InGaZnO<sub>4</sub> in a low-density amorphous state at 5.24 g/cm³, O atom (bonded to 1 In and 2 Ga; 3.58 Å from the defect) at an O vacancy (charge 0; the missing O was bonded to 2 Ga and 1 Zn; nearest metals Ga at 1.7 Å, Ga at 1.8 Å, Zn at 1.9 Å, Zn at 2.9 Å and Zn at 3.6 Å) | HSE06 on r²SCAN geometries (remark: such values missed their lab check; a learned potential made the glass) | ¹⁷O quadrupolar coupling constant C_Q 6.51 MHz